Simulation summary

Task: estimate the r²SCAN with HSE06 band edges result for interstitial H in AlTaO4 (I41md).
Answer: donor level (+/0) above Ev 3.65 eV and donor level (+/0) below Ec 0.63 eV

Q: What does HSE give for a native oxygen interstitial (Oᵢ) in LiNbO3-type ZnSnO₃ (R3c, no. 161)?
A: The donor level (+/0) above Ev is 1.12 eV, the donor level (+/0) below Ec is 2.03 eV, the transition level (0/2-) above Ev is 2.73 eV and the transition level (0/2-) below Ec is 0.42 eV.

Q: What does HSE give for Sr vacancy in Ruddlesden-Popper Sr2HfO4 (I4/mmm) (remark: The perfect crystal gains by a distortion that a defect or a carrier set off in another calculation, so it is probably unstable at 0 K, and these numbers are for the undistorted form)?
A: The transition level (0/2-) above Ev is 1.17 eV and the transition level (0/2-) below Ec is 4.09 eV.

Task: estimate the HSE result for antisite magnesium on the antimony sublattice (Mg_{Sb}) in Mg₄Sb₂O₉ (P3̄c1, no. 165).
Answer: triple acceptor level (2-/3-) above Ev 2.90 eV and triple acceptor level (2-/3-) below Ec 1.93 eV

Q: What does r²SCAN with HSE06 band edges give for the hydrogen interstitial (Hᵢ) in Na₂Sb₄O₇ (C2/c, no. 15) (remark: further charges may be stable)?
A: The transition level (+/-) above Ev is 2.64 eV and the transition level (+/-) below Ec is 1.40 eV.

Task: estimate the DD-RSH-CAM result for a missing oxygen atom (v_{O}) in Rb₅LiO₂Te (P4/mmm, no. 123) (remark: further charges may be stable).
Answer: double donor level (2+/+) above Ev 1.10 eV, double donor level (2+/+) below Ec 2.50 eV, donor level (+/0) above Ev 2.54 eV and donor level (+/0) below Ec 1.07 eV

Q: What does r²SCAN+rVV10 with HSE06 band edges give for antisite tellurium on the zinc sublattice (Te_{Zn}) in ZnBeTe₂ (Pmn2₁, no. 31)?
A: The double donor level (2+/+) above Ev is 0.17 eV, the double donor level (2+/+) below Ec is 2.45 eV, the donor level (+/0) above Ev is 0.54 eV, the donor level (+/0) below Ec is 2.09 eV, the acceptor level (0/-) above Ev is 1.44 eV and the acceptor level (0/-) below Ec is 1.18 eV.

Q: What does HSE give for a lead dopant on a bismuth site (Pb_{Bi}) in BiSb₃Te₆ (R3̄m, no. 166)?
A: The acceptor level (0/-) above Ev is 0.00 eV and the acceptor level (0/-) below Ec is 0.52 eV.

Task: estimate the r²SCAN with HSE06 band edges result for a nitrogen dopant on an oxygen site (N_{O}) in Ti₃GeO₈ (C222, no. 21) (on the 4g position, fractional coordinates 0, 0.2, 0) (remark: further charges may be stable).
Answer: triple donor level (3+/2+) above Ev 1.06 eV, triple donor level (3+/2+) below Ec 2.91 eV, transition level (2+/-) above Ev 1.75 eV and transition level (2+/-) below Ec 2.21 eV

Task: estimate the r²SCAN result for the aluminum-magnesium pair (Al_{Zr}–Mg_{Hf}) in ordered Hf₀.₅Zr₀.₅O₂ (Pc, no. 7) (ordered alloy phase) (remark: the host may rearrange around Al_Zr–Mg_Hf(-1); Al_Zr–Mg_Hf can rearrange into a lower defect).
Answer: transition level (-/3-) above Ev 0.70 eV

Task: estimate the DD-RSH-CAM result for a missing copper atom (v_{Cu}) in SrCuSeF (P4/nmm, no. 129).
Answer: acceptor level (0/-) above Ev 0.11 eV and acceptor level (0/-) below Ec 3.34 eV

Task: estimate the r²SCAN+rVV10 with HSE06 band edges result for an aluminum dopant on a tin site (Al_{Sn}) in 2H-SnS₂.
Answer: acceptor level (0/-) above Ev 0.70 eV and acceptor level (0/-) below Ec 1.61 eV